Relaxed structures from a DFT study of these cases:
- bis(ethylcyclopentadienyl)ruthenium adsorbed on a full inhibitor layer of aniline (bound by aniline + OH* → C6H6N* + H2O; 4.9 per nm²) on hydroxylated wurtzite ZnO(0001), with 5.6 bridging OH per nm²
- the reaction [C6H6N]* + Ru(EtCp)2 → EtCp* + [C6H6N]Ru(EtCp) (Ru(EtCp)2 = bis(ethylcyclopentadienyl)ruthenium) at a full inhibitor layer of aniline (bound by aniline + OH* → C6H6N* + H2O; 4.9 per nm²) on hydroxylated wurtzite ZnO(0001), with 5.6 bridging OH per nm²
- the reaction Ru(EtCp)2 → Ru(EtCp)* + EtCp* (Ru(EtCp)2 = bis(ethylcyclopentadienyl)ruthenium) at a full inhibitor layer of aniline (bound by aniline + OH* → C6H6N* + H2O; 4.9 per nm²) on hydroxylated wurtzite ZnO(0001), with 5.6 bridging OH per nm²
- the reaction O-H* + Ru(EtCp)2 → O-Ru(EtCp)* + EtCpH (Ru(EtCp)2 = bis(ethylcyclopentadienyl)ruthenium) at a full inhibitor layer of aniline (bound by aniline + OH* → C6H6N* + H2O; 4.9 per nm²) on hydroxylated wurtzite ZnO(0001), with 5.6 bridging OH per nm²
- bis(ethylcyclopentadienyl)ruthenium adsorbed on a full inhibitor layer of aniline (bound by aniline + OH* → C6H6N* + H2O; 4.9 per nm²), less one molecule per cell, on hydroxylated wurtzite ZnO(0001), with 5.6 bridging OH per nm²
- the reaction O-H* + Ru(EtCp)2 → O-Ru(EtCp)* + EtCpH (Ru(EtCp)2 = bis(ethylcyclopentadienyl)ruthenium) at a full inhibitor layer of aniline (bound by aniline + OH* → C6H6N* + H2O; 4.9 per nm²), less one molecule per cell, on hydroxylated wurtzite ZnO(0001), with 5.6 bridging OH per nm²
- the reaction [C6H5N]H* + Ru(EtCp)2 → [C6H5N]Ru(EtCp)* + EtCpH (Ru(EtCp)2 = bis(ethylcyclopentadienyl)ruthenium) at a full inhibitor layer of aniline (bound by aniline + OH* → C6H6N* + H2O; 4.9 per nm²), less one molecule per cell, on hydroxylated wurtzite ZnO(0001), with 5.6 bridging OH per nm²
- the reaction Ru(EtCp)2 → Ru(EtCp)* + EtCp* (Ru(EtCp)2 = bis(ethylcyclopentadienyl)ruthenium) at a full inhibitor layer of aniline (bound by aniline + OH* → C6H6N* + H2O; 4.9 per nm²), less one molecule per cell, on hydroxylated wurtzite ZnO(0001), with 5.6 bridging OH per nm²

They can include metastable forms and reference structures, such as a clean host or a free molecule. Learned potentials proposed many of the starting structures, and made any amorphous part.

A slab (C42H51N7O65Zn64), relaxed in r2SCAN+rVV10 with the first 72 atoms held:
229
Lattice="12.9027 0 0 -6.4513 11.174 0 0 0 30" pbc="T T F"
H -0.041 1.796 6
H 6.411 1.796 6
H -1.653 4.59 6
H 4.798 4.59 6
H -3.266 7.383 6
H 3.185 7.383 6
H -4.879 10.177 6
H 1.572 10.177 6
O -0.044 1.796 6.964
O 3.194 1.811 6.997
O 6.407 1.796 6.964
O 9.645 1.811 6.997
O -1.657 4.589 6.964
O 1.581 4.605 6.997
O 4.794 4.589 6.964
O 8.033 4.605 6.997
O -3.27 7.383 6.964
O -0.032 7.398 6.997
O 3.182 7.383 6.964
O 6.42 7.398 6.997
O -4.883 10.176 6.964
O -1.644 10.192 6.997
O 1.569 10.176 6.964
O 4.807 10.192 6.997
Zn 4.696 0.817 7.592
Zn 11.148 0.817 7.592
Zn 1.662 0.919 7.625
Zn 8.113 0.919 7.625
Zn 3.084 3.61 7.592
Zn 9.535 3.61 7.592
Zn 0.049 3.712 7.625
Zn 6.5 3.712 7.625
Zn 1.471 6.404 7.592
Zn 7.922 6.404 7.592
Zn -1.564 6.506 7.625
Zn 4.887 6.506 7.625
Zn -0.142 9.197 7.592
Zn 6.309 9.197 7.592
Zn -3.177 9.299 7.625
Zn 3.275 9.299 7.625
O 1.54 0.836 9.559
O 7.991 0.836 9.559
O 4.808 0.884 9.586
O 11.26 0.884 9.586
O -0.073 3.629 9.559
O 6.379 3.629 9.559
O 3.196 3.677 9.586
O 9.647 3.677 9.586
O -1.686 6.423 9.559
O 4.766 6.423 9.559
O 1.583 6.471 9.586
O 8.034 6.471 9.586
O -3.298 9.216 9.559
O 3.153 9.216 9.559
O -0.03 9.264 9.586
O 6.421 9.264 9.586
Zn 3.163 1.796 10.166
Zn 9.615 1.796 10.166
Zn 1.551 4.59 10.166
Zn 8.002 4.59 10.166
Zn -0.062 7.383 10.166
Zn 6.389 7.383 10.166
Zn -1.675 10.177 10.166
Zn 4.776 10.177 10.166
Zn -0.034 1.787 10.272
Zn 6.417 1.787 10.272
Zn -1.647 4.58 10.272
Zn 4.804 4.58 10.272
Zn -3.26 7.374 10.272
Zn 3.191 7.374 10.272
Zn -4.873 10.168 10.272
Zn 1.578 10.168 10.272
O 9.56 1.77 12.106
O 6.358 7.419 12.149
O 4.83 10.211 12.149
O -0.029 1.81 12.233
O 3.182 1.805 12.172
O 6.399 1.779 12.222
O -1.665 4.544 12.212
O 4.777 4.537 12.208
O 1.479 4.635 12.154
O 7.956 4.586 12.151
O -3.268 7.313 12.203
O -0.032 7.401 12.15
O 3.257 7.4 12.2
O 1.564 10.062 12.211
O -4.845 10.199 12.223
O -1.645 10.172 12.165
Zn 9.578 3.625 12.731
Zn 8.008 0.77 12.758
Zn 11.192 0.903 12.763
Zn 3.087 3.69 12.775
Zn -1.594 6.425 12.782
Zn 4.815 6.396 12.848
Zn 1.608 6.507 12.802
Zn 7.944 6.457 12.756
Zn -3.235 9.201 12.771
Zn 6.421 9.268 12.842
Zn 4.776 0.846 12.851
Zn 1.59 0.891 12.882
Zn 6.39 3.636 12.887
Zn -0.052 3.658 12.937
Zn -0.083 9.218 12.933
Zn 3.25 9.264 12.856
O 7.975 0.575 14.672
O 11.047 1.059 14.697
O 9.524 3.586 14.678
O 2.904 3.795 14.72
O -1.525 6.398 14.727
O 7.849 6.511 14.729
O 1.8 6.692 14.736
O -3.23 9.014 14.7
O 4.815 0.859 14.848
O 4.847 6.207 14.786
O 3.42 9.346 14.8
O 6.546 9.34 14.821
O 1.625 0.947 14.87
O -0.145 3.639 14.932
O 6.4 3.616 14.869
O -0.178 9.191 14.938
Zn -3.257 7.154 15.235
Zn 8.029 4.654 15.339
Zn 6.527 1.696 15.404
Zn 9.363 1.784 15.407
Zn 3.229 1.962 15.423
Zn -1.838 4.577 15.429
Zn 3.471 7.482 15.44
Zn -4.661 10.183 15.391
Zn 4.949 10.422 15.411
Zn -0.142 1.73 15.46
Zn 4.651 4.396 15.482
Zn 1.414 4.832 15.464
Zn 0.056 7.316 15.512
Zn 6.3 7.43 15.458
Zn 1.613 9.989 15.497
Zn -1.809 10.141 15.532
O 9.547 5.505 16.534
N 12.416 0.248 16.925
N 4.968 7.929 16.934
N 7.875 1.873 16.977
N 4.242 2.904 16.972
N 0.597 5.914 16.993
H 5.192 8.921 17.023
N -3.315 10.522 16.978
H -5.97 11.108 17.002
H 5.17 2.497 17.087
H 6.913 4.421 17.15
H 3.205 0.331 17.244
H -0.542 3.481 17.172
H -3.652 7.875 17.222
H 8.006 0.918 17.313
N 1.861 9.224 17.254
H 1.286 6.523 17.435
H 2.781 8.82 17.399
H 9.596 5.449 17.495
H 1.756 3.644 17.668
H -0.322 10.694 17.747
H 3.62 5.792 17.819
C -0.862 4.177 17.942
C -0.273 5.449 18.004
H 3.534 10.838 17.965
C 7.723 2.669 18.13
C 7.259 3.989 18.088
C -3.702 8.415 18.163
C -3.547 9.803 18.173
C 11.99 0.385 18.274
C 3.696 2.934 18.272
C 4.912 7.459 18.263
C 2.374 3.329 18.503
C 1.244 9.394 18.472
C 4.148 6.34 18.6
C 0.096 10.192 18.62
C 10.708 0.03 18.691
H 0.984 1.119 18.914
H 10.74 2.739 18.868
C -1.735 3.732 18.935
H 6.186 9.011 19.048
C -0.573 6.251 19.114
C 0 0.813 19.239
H 5.484 2.216 19.232
C 7.102 4.741 19.245
H 6.724 5.752 19.174
H -0.136 7.24 19.187
H 8.888 6.623 19.288
C -3.91 7.7 19.33
C 5.571 8.15 19.29
C 7.967 2.126 19.399
C 4.457 2.528 19.379
C -3.653 10.45 19.408
H 2.92 0.353 19.453
H 8.253 1.088 19.464
H 2.649 8.177 19.561
C 1.759 8.791 19.64
C 1.839 3.328 19.786
H 0.813 3.645 19.93
C 4.018 5.947 19.924
C -0.477 10.397 19.867
H -1.335 11.047 19.95
C 10.38 0.063 20.044
C -2.001 4.531 20.036
C -1.401 5.787 20.121
H 3.404 5.096 20.167
H 2.952 10.899 20.361
C 7.382 4.193 20.489
C -0.332 0.854 20.581
C 7.801 2.869 20.556
C 5.427 7.761 20.613
C -3.995 8.355 20.552
C -3.873 9.738 20.577
C 3.916 2.511 20.655
H 10.242 4.175 20.815
C 2.602 2.912 20.872
C 4.645 6.659 20.94
C 1.163 8.978 20.874
C 11.302 0.471 20.995
H -1.595 6.429 20.975
C 0.038 9.787 21.006
H 0.409 1.188 21.299
H 7.237 4.782 21.386
H 5.932 8.331 21.384
H 4.538 2.187 21.483
H 7.995 2.399 21.515
H -4.16 7.794 21.464
H -3.944 10.276 21.516
H 1.593 8.488 21.742
H 2.182 2.918 21.87
H 11.036 0.476 22.045
H 4.522 6.353 21.971
H -0.426 9.946 21.972

A slab (C50H64N6O66RuZn64), relaxed in r2SCAN+rVV10 with the first 72 atoms held:
251
Lattice="12.9027 0 0 -6.4513 11.174 0 0 0 35" pbc="T T F"
H -0.041 1.796 6
H 6.411 1.796 6
H -1.653 4.59 6
H 4.798 4.59 6
H -3.266 7.383 6
H 3.185 7.383 6
H -4.879 10.177 6
H 1.572 10.177 6
O -0.044 1.796 6.964
O 3.194 1.811 6.997
O 6.407 1.796 6.964
O 9.645 1.811 6.997
O -1.657 4.589 6.964
O 1.581 4.605 6.997
O 4.794 4.589 6.964
O 8.033 4.605 6.997
O -3.27 7.383 6.964
O -0.032 7.398 6.997
O 3.182 7.383 6.964
O 6.42 7.398 6.997
O -4.883 10.176 6.964
O -1.644 10.192 6.997
O 1.569 10.176 6.964
O 4.807 10.192 6.997
Zn 4.696 0.817 7.592
Zn 11.148 0.817 7.592
Zn 1.662 0.919 7.625
Zn 8.113 0.919 7.625
Zn 3.084 3.61 7.592
Zn 9.535 3.61 7.592
Zn 0.049 3.712 7.625
Zn 6.5 3.712 7.625
Zn 1.471 6.404 7.592
Zn 7.922 6.404 7.592
Zn -1.564 6.506 7.625
Zn 4.887 6.506 7.625
Zn -0.142 9.197 7.592
Zn 6.309 9.197 7.592
Zn -3.177 9.299 7.625
Zn 3.275 9.299 7.625
O 1.54 0.836 9.559
O 7.991 0.836 9.559
O 4.808 0.884 9.586
O 11.26 0.884 9.586
O -0.073 3.629 9.559
O 6.379 3.629 9.559
O 3.196 3.677 9.586
O 9.647 3.677 9.586
O -1.686 6.423 9.559
O 4.766 6.423 9.559
O 1.583 6.471 9.586
O 8.034 6.471 9.586
O -3.298 9.216 9.559
O 3.153 9.216 9.559
O -0.03 9.264 9.586
O 6.421 9.264 9.586
Zn 3.163 1.796 10.166
Zn 9.615 1.796 10.166
Zn 1.551 4.59 10.166
Zn 8.002 4.59 10.166
Zn -0.062 7.383 10.166
Zn 6.389 7.383 10.166
Zn -1.675 10.177 10.166
Zn 4.776 10.177 10.166
Zn -0.034 1.787 10.272
Zn 6.417 1.787 10.272
Zn -1.647 4.58 10.272
Zn 4.804 4.58 10.272
Zn -3.26 7.374 10.272
Zn 3.191 7.374 10.272
Zn -4.873 10.168 10.272
Zn 1.578 10.168 10.272
O 9.559 1.812 12.094
O 1.489 4.609 12.147
O -0.037 7.351 12.141
O 6.343 7.413 12.147
O 4.833 10.215 12.135
O -0.02 1.812 12.225
O 3.18 1.784 12.165
O 6.4 1.802 12.216
O 4.776 4.525 12.21
O -1.676 4.569 12.214
O 7.953 4.606 12.161
O -3.28 7.362 12.226
O 3.257 7.387 12.195
O -1.658 10.148 12.21
O 1.589 10.088 12.193
O -4.858 10.184 12.233
Zn 8.02 0.803 12.742
Zn 11.187 0.915 12.716
Zn 4.788 0.865 12.817
Zn 3.093 3.667 12.781
Zn 9.575 3.651 12.767
Zn -1.631 6.437 12.824
Zn 1.619 6.474 12.785
Zn 7.938 6.476 12.781
Zn -0.028 9.182 12.828
Zn 3.263 9.253 12.824
Zn 1.586 0.876 12.892
Zn -0.067 3.664 12.925
Zn 6.396 3.653 12.914
Zn 4.814 6.382 12.868
Zn -3.284 9.216 12.876
Zn 6.403 9.255 12.861
O 7.986 0.63 14.637
O 11.015 1.087 14.627
O 9.505 3.646 14.715
O 2.914 3.723 14.723
O 1.819 6.633 14.714
O 7.822 6.581 14.742
O 4.869 0.836 14.837
O 4.819 6.171 14.803
O -1.595 6.452 14.774
O -0.023 9.108 14.834
O 3.408 9.33 14.758
O 6.452 9.313 14.832
O 1.618 0.934 14.864
O 6.401 3.63 14.91
O -0.168 3.654 14.902
O -3.254 9.149 14.888
Zn -1.619 10.113 15.161
Zn -0.16 1.727 15.398
Zn 9.381 1.824 15.42
Zn 7.996 4.717 15.374
Zn 1.433 4.766 15.447
Zn -3.31 7.244 15.386
Zn 3.436 7.479 15.44
Zn 1.671 10.029 15.439
Zn 4.892 10.457 15.367
Zn 6.572 1.718 15.451
Zn 3.229 1.866 15.453
Zn 4.624 4.347 15.51
Zn -1.864 4.615 15.487
Zn 0.078 7.242 15.46
Zn 6.22 7.425 15.496
Zn -4.848 10.22 15.588
O 9.435 5.595 16.575
O 12.141 0.43 16.817
N 7.929 1.808 17.003
N 4.2 2.791 16.982
N 0.61 5.855 16.953
N 4.81 7.891 16.966
H -0.501 3.392 17.149
H 8.121 7.964 17.101
H 5.058 8.87 17.11
H 8.125 0.833 17.247
H 5.137 2.436 17.169
H -0.518 10.753 17.159
H -0.019 0.046 17.317
H 6.782 4.227 17.348
N 1.92 9.748 17.328
H 1.578 3.129 17.387
H 9.512 5.582 17.536
H 3.429 5.666 17.523
H 1.284 6.416 17.473
N -4.576 10.555 17.475
H 2.802 9.363 17.644
H 2.013 0.319 17.838
C -0.961 4.149 17.772
C -0.387 5.429 17.85
C -0.323 10.218 18.094
C 7.697 2.477 18.22
C 3.512 2.673 18.21
C 4.533 7.373 18.248
C -4.71 8.251 18.151
C 2.125 2.86 18.288
C 7.083 3.737 18.273
C 0.966 9.685 18.306
C 3.767 6.211 18.405
C -4.605 9.617 18.469
H 10.507 2.763 18.56
C -1.992 3.767 18.633
H 8.062 6.238 18.837
C -0.862 6.3 18.838
H -0.43 7.291 18.919
H -2.272 10.607 18.867
C 8.154 7.275 19.128
C -1.302 10.177 19.073
H 5.245 2.082 19.341
H 5.562 8.938 19.307
H 8.46 0.876 19.444
C 7.997 1.859 19.446
C 4.183 2.289 19.38
C 4.949 8.046 19.406
C 1.443 2.707 19.49
H 0.37 2.846 19.523
C 6.74 4.329 19.482
H 6.206 5.271 19.484
C -2.47 4.655 19.582
C 1.22 9.121 19.576
C 3.408 5.751 19.666
C -1.872 5.912 19.697
H 2.796 4.864 19.757
H 2.203 8.704 19.777
C -4.536 9.942 19.839
H 10.721 0.145 19.971
H -4.461 10.986 20.126
H 9.608 4.378 20.228
C -1.038 9.604 20.313
H -2.221 6.615 20.443
C 8.222 7.61 20.476
C 0.233 9.083 20.549
C 3.503 2.15 20.58
C 2.13 2.367 20.65
C 7.68 2.465 20.654
C 7.044 3.703 20.684
C 4.6 7.576 20.665
C 3.822 6.432 20.805
C -4.567 8.955 20.812
C 11.208 0.494 20.87
H 10.365 2.542 21.149
H -1.81 9.561 21.07
H 8.182 6.84 21.237
H 6.073 9.95 21.431
C 11.027 1.766 21.491
H 4.057 1.851 21.463
H 4.926 8.122 21.543
H 0.457 8.624 21.505
H 7.941 1.957 21.575
H 1.59 2.237 21.579
H 6.765 4.163 21.625
C 5.706 10.939 21.645
H 3.539 6.071 21.786
H -4.509 9.248 21.857
H 1.163 10.923 22.196
C -1.035 1.839 22.648
H -2.224 4.41 22.597
C -0.338 0.59 22.736
H 2.693 8.768 22.687
Ru 10.429 0.208 22.895
C 1.865 10.821 23.009
H 0.035 3.585 23.206
C 2.672 9.675 23.273
H 0.383 0.325 23.496
C -0.848 3.024 23.543
C -2.047 3.964 23.577
H 9.952 3.423 23.867
C 8.601 0.62 24.014
H 8.142 1.593 24.106
H -1.886 4.777 24.286
C 3.452 9.942 24.44
H -0.616 2.673 24.553
C 9.586 0.087 24.906
H 4.161 9.266 24.891
H 12.207 0.448 25.748
H 10.103 1.845 25.964
C 10.104 0.764 26.136
C 11.493 0.308 26.562
H 5.048 10.425 26.832
H 9.399 0.589 26.959
H 11.84 0.872 27.429

A slab (C50H64N6O66RuZn64), relaxed in r2SCAN+rVV10 with the first 72 atoms held:
251
Lattice="12.9027 0 0 -6.4513 11.174 0 0 0 35" pbc="T T F"
H -0.041 1.796 6
H 6.411 1.796 6
H -1.653 4.59 6
H 4.798 4.59 6
H -3.266 7.383 6
H 3.185 7.383 6
H -4.879 10.177 6
H 1.572 10.177 6
O -0.044 1.796 6.964
O 3.194 1.811 6.997
O 6.407 1.796 6.964
O 9.645 1.811 6.997
O -1.657 4.589 6.964
O 1.581 4.605 6.997
O 4.794 4.589 6.964
O 8.033 4.605 6.997
O -3.27 7.383 6.964
O -0.032 7.398 6.997
O 3.182 7.383 6.964
O 6.42 7.398 6.997
O -4.883 10.176 6.964
O -1.644 10.192 6.997
O 1.569 10.176 6.964
O 4.807 10.192 6.997
Zn 4.696 0.817 7.592
Zn 11.148 0.817 7.592
Zn 1.662 0.919 7.625
Zn 8.113 0.919 7.625
Zn 3.084 3.61 7.592
Zn 9.535 3.61 7.592
Zn 0.049 3.712 7.625
Zn 6.5 3.712 7.625
Zn 1.471 6.404 7.592
Zn 7.922 6.404 7.592
Zn -1.564 6.506 7.625
Zn 4.887 6.506 7.625
Zn -0.142 9.197 7.592
Zn 6.309 9.197 7.592
Zn -3.177 9.299 7.625
Zn 3.275 9.299 7.625
O 1.54 0.836 9.559
O 7.991 0.836 9.559
O 4.808 0.884 9.586
O 11.26 0.884 9.586
O -0.073 3.629 9.559
O 6.379 3.629 9.559
O 3.196 3.677 9.586
O 9.647 3.677 9.586
O -1.686 6.423 9.559
O 4.766 6.423 9.559
O 1.583 6.471 9.586
O 8.034 6.471 9.586
O -3.298 9.216 9.559
O 3.153 9.216 9.559
O -0.03 9.264 9.586
O 6.421 9.264 9.586
Zn 3.163 1.796 10.166
Zn 9.615 1.796 10.166
Zn 1.551 4.59 10.166
Zn 8.002 4.59 10.166
Zn -0.062 7.383 10.166
Zn 6.389 7.383 10.166
Zn -1.675 10.177 10.166
Zn 4.776 10.177 10.166
Zn -0.034 1.787 10.272
Zn 6.417 1.787 10.272
Zn -1.647 4.58 10.272
Zn 4.804 4.58 10.272
Zn -3.26 7.374 10.272
Zn 3.191 7.374 10.272
Zn -4.873 10.168 10.272
Zn 1.578 10.168 10.272
O 9.557 1.809 12.094
O 1.49 4.613 12.149
O -0.035 7.349 12.141
O 6.346 7.41 12.148
O 4.832 10.215 12.133
O -0.021 1.813 12.225
O 3.18 1.79 12.165
O 6.402 1.8 12.217
O 4.776 4.526 12.21
O -1.677 4.567 12.214
O 7.955 4.606 12.162
O -3.279 7.359 12.225
O 3.255 7.384 12.197
O 1.589 10.085 12.193
O -4.856 10.186 12.231
O -1.658 10.15 12.21
Zn 8.02 0.799 12.746
Zn 11.186 0.915 12.715
Zn 4.787 0.869 12.815
Zn 9.576 3.648 12.768
Zn 3.092 3.671 12.787
Zn -1.628 6.436 12.822
Zn 1.618 6.475 12.799
Zn 7.941 6.475 12.785
Zn -0.029 9.179 12.828
Zn 3.263 9.251 12.823
Zn 1.588 0.879 12.889
Zn -0.065 3.665 12.924
Zn 6.396 3.653 12.91
Zn 4.813 6.383 12.869
Zn -3.283 9.213 12.87
Zn 6.404 9.256 12.852
O 7.984 0.617 14.642
O 11.014 1.088 14.627
O 9.507 3.64 14.717
O 2.912 3.732 14.73
O 1.814 6.638 14.731
O 4.864 0.843 14.838
O 4.823 6.177 14.805
O -1.592 6.448 14.771
O 7.835 6.577 14.752
O -0.036 9.107 14.832
O 3.413 9.327 14.755
O 6.458 9.314 14.82
O 1.622 0.938 14.86
O 6.403 3.627 14.902
O -0.165 3.655 14.902
O -3.253 9.143 14.881
Zn -1.626 10.121 15.143
Zn -0.157 1.724 15.389
Zn 6.572 1.717 15.444
Zn 9.38 1.816 15.427
Zn 8.007 4.713 15.373
Zn -3.298 7.241 15.39
Zn 1.669 10.019 15.441
Zn 4.894 10.455 15.36
Zn 3.226 1.876 15.46
Zn 4.628 4.355 15.506
Zn -1.86 4.613 15.482
Zn 1.428 4.775 15.459
Zn 0.072 7.248 15.48
Zn 6.234 7.427 15.491
Zn 3.44 7.483 15.452
Zn -4.844 10.213 15.571
O 9.465 5.59 16.588
O 12.153 0.421 16.807
N 7.932 1.813 17.001
N 4.205 2.802 16.985
N 0.586 5.856 16.974
N 4.848 7.905 16.96
H -0.512 3.391 17.099
H 5.094 8.887 17.096
H 5.142 2.443 17.162
H 6.852 4.271 17.234
H 8.272 7.957 17.234
H -0.507 10.665 17.188
H -0.001 0.033 17.293
H 8.102 0.843 17.278
N 1.911 9.597 17.299
H 1.593 3.186 17.442
N -4.547 10.591 17.441
H 9.537 5.556 17.549
H 1.259 6.426 17.486
H 3.419 5.725 17.567
H 2.81 9.246 17.608
H 2.008 0.375 17.762
C -0.942 4.108 17.786
C -0.374 5.389 17.896
C -0.275 10.188 18.144
C 7.695 2.53 18.191
C 3.541 2.717 18.227
C 7.13 3.813 18.181
C 2.16 2.925 18.332
C 4.61 7.39 18.252
C -4.557 8.321 18.26
C 1.003 9.62 18.322
C 3.816 6.252 18.436
C -4.528 9.709 18.486
H 10.604 2.653 18.594
C -1.912 3.663 18.687
C -0.805 6.204 18.951
H -2.168 10.687 18.994
H 8.369 6.355 19.094
H -0.384 7.198 19.06
C -1.201 10.237 19.174
H 5.294 2.142 19.333
H 6.316 5.444 19.305
C 8.392 7.415 19.304
H 5.727 8.922 19.275
C 7.929 1.942 19.445
C 4.234 2.356 19.391
C 6.794 4.475 19.355
C 5.098 8.044 19.392
H 8.353 0.943 19.495
C 1.506 2.812 19.554
H 0.437 2.98 19.6
C 1.298 9.106 19.603
C -2.333 4.487 19.717
C 3.507 5.792 19.71
H 2.873 4.924 19.825
H 2.265 8.639 19.768
C -4.478 10.133 19.83
C -1.754 5.751 19.852
H 2.003 0.022 20.041
H 12.435 0.379 20.263
H 9.815 4.143 20.414
C -0.89 9.731 20.432
C 3.581 2.248 20.608
C 7.587 2.603 20.616
C 7.024 3.875 20.586
C -4.449 7.849 20.624
C 0.372 9.174 20.632
C 2.213 2.483 20.706
H -2.061 6.408 20.656
C 4.796 7.576 20.664
C 3.995 6.451 20.832
H 3.79 10.076 20.803
C 11.642 0.642 20.948
C -4.433 9.219 20.868
H -1.621 9.765 21.229
C 4.033 11.033 21.235
H 8.485 7.133 21.437
H 4.154 1.964 21.485
H 6.736 4.38 21.5
H 5.178 8.116 21.522
H 7.754 2.106 21.562
H 0.636 8.764 21.602
C 11.564 1.832 21.733
H 1.701 2.381 21.656
H -0.63 2.647 21.73
H 3.747 6.092 21.823
H -4.373 9.59 21.884
C 9.702 0.562 22.201
C 10.364 1.796 22.512
H 8.768 0.214 22.617
H 9.38 3.655 22.763
H 6.787 8.838 23.022
Ru 11.636 0.112 23.077
C 9.873 2.902 23.393
H -4.843 11.146 23.591
C 6.438 9.605 23.695
H 0.471 2.905 23.833
H 10.737 3.404 23.84
C -5.792 10.829 23.997
H 7.999 2.025 24.058
H 1.971 2.203 24.443
H 4.485 8.785 24.42
C 5.22 9.576 24.436
C 8.908 2.455 24.483
C 1.018 2.646 24.741
C -0.14 0.393 24.932
H 9.369 1.694 25.115
H 8.612 3.295 25.111
C 5.144 10.782 25.196
H 1.239 3.565 25.286
C 0.203 1.688 25.599
H -0.727 2.172 25.914
H 4.346 11.058 25.87
H 0.757 1.469 26.521
